Zn interstitial at the vacancy-type Frank partial in silicon (Si) in Fd-3m (Burgers vector 1/3⟨111⟩, line along ⟨110⟩, fault plane (111), core structure: 5/7 ring, with every atom fourfold, one defect per 15.4 Å of line) was studied in r²SCAN, where its nearest-neighbour distance of Zn in the bulk, charge state +1 equals 2.46 Å, its net charge on the zinc atom from Löwdin population analysis, for the bulk defect with total charge +1 equals 1.24 e and its Hirshfeld μ(Zn), bulk site, charge state +1 equals 0.15 μB.